compound & symmetry & case & method & energy relative to the unstrained cell [meV/atom] & uniaxial stress, positive in tension [GPa] \\
\hline
cubic CdTe & No. 216 & +3.6% uniaxial strain along [001], other dimensions held & PBE+D3(BJ) & 6.248 & 1.594 \\